Simulation summary

At the r2SCAN + T-matrix and Boltzmann transport level, the C_B defect in boron nitride in F-43m, no. 216 (off-centre C configuration, q = -1, n_def = 1 × 10^20 cm^-3, phonon–electron scattering omitted) (remark: this method missed its lab check on dopants that give free carriers; the defect's scattering is probably a little low) shows an average inverse relaxation time for phonon-defect scattering at 3 THz (force-constant change ΔK only) of 0.13 ns⁻¹, an average inverse relaxation time for phonon-defect scattering at 4 THz (force-constant change ΔK only) of 0.43 ns⁻¹, an average inverse relaxation time for phonon-defect scattering at 6 THz (force-constant change ΔK only) of 2.6 ns⁻¹, an average inverse relaxation time for phonon-defect scattering at 8 THz (force-constant change ΔK only) of 12 ns⁻¹, an average inverse relaxation time for phonon-defect scattering at 12 THz (force-constant change ΔK only) of 100 ns⁻¹ and an average inverse relaxation time for phonon-defect scattering at 16 THz (force-constant change ΔK only) of 100 ns⁻¹.
According to rev-vdW-DF2, C2H2 adsorbed on Ni/Si-terminated NiSi(111) (remark: this method missed its lab check) has an Ead (negative = bound) of -2.81 eV and a formation energy referenced to gas-phase CH₄ and H₂ of 1.69 eV.
According to LC-ωPBE-D3(BJ)/SMD//B3LYP-D4, the aqueous cleavage of the Si-N bond of Si(OH)3-NH2 (a cluster model of silicon nitride) by F⁻ (4 further explicit waters, etchant at 1 mol/L, associative path) (remark: this method missed its lab check; ωB97M-V's Si-N barriers are far below those from measured etch rates) has a maximum Gibbs energy rise from the reactants or any minimum to a later transition state at 25 °C of 47.4 kJ/mol and a log10 of the Eyring rate constant per bond (s⁻¹) at 25 °C and 1 M etchant of 4.5.
According to HSE06, Nb5Ge3 in I4/mcm (r2SCAN structure) has a ballistic conductance per unit area across the (001) plane of 0.245 ×10¹⁵ S/m², a ballistic conductance per unit area across the (100) plane of 0.309 ×10¹⁵ S/m², a ballistic conductance per unit area across the (110) plane of 0.321 ×10¹⁵ S/m², a ballistic conductance per unit area across the (101) plane of 0.274 ×10¹⁵ S/m² and a ballistic conductance per unit area across the (111) plane of 0.287 ×10¹⁵ S/m².
At the HSE06 on r2SCAN geometries level, an O atom (bonded to 3 In and 1 Zn; 3.25 Å from the defect) at an O vacancy (charge 0; the missing O was bonded to 2 In and 2 Zn; nearest metals In at 1.7 Å, Zn at 2.3 Å, In at 2.5 Å, Zn at 2.6 Å and Zn at 3.1 Å) in amorphous In-Zn oxide (In:Zn = 1:3) (remark: such values missed their lab check; a learned potential made the glass; it may ionize in a larger cell; includes a lasting rearrangement of the glass; the sign means little, as η is near 1) shows a ¹⁷O C_Q of -3.56 MHz.
According to harmonic transition-state theory on rev-vdW-DF2, the reaction CNH* → NH* + C* on Hf/N-terminated HfN(100) (remark: this method missed its lab check on barriers; the program warned about an electronic state; the barrier may be too low, as DFT didn't follow the whole path) has a log10(k1/s⁻¹), forward step, T = 200 °C of -1.3, a log10(k1/s⁻¹), forward step, T = 300 °C of 1.2, a log10(k1/s⁻¹), forward step, T = 400 °C of 2.9 and a log10(k_rev/s⁻¹) at 300 °C, per site at unit coverages of 6.1.
According to PBEsol (partly with r2SCAN force constants) + T-matrix, As on Ga's site in wurtzite GaN in P63mc (neutral) (remark: not checked against measurements) has a resonance frequency for phonon scattering of 3.1 THz.
At the LAK on r2SCAN geometries level, an In atom (bonded to 5 O; 3.02 Å from the defect) at an O vacancy holding one H (charge -1; as H on metal; the missing O was bonded to 1 In, 1 Ga and 2 Zn; nearest metals Zn at 1.9 Å, Zn at 2.1 Å, In at 2.7 Å, Ga at 2.7 Å and Zn at 3.1 Å) in glassy InGaZnO₄ (remark: such values missed their lab check, which had only other elements; a learned potential made the glass; metals trap two of the electrons, and in HSE06 such forms are almost never as stable as charge +1) shows a QCC C_Q for In-115 of 234 MHz.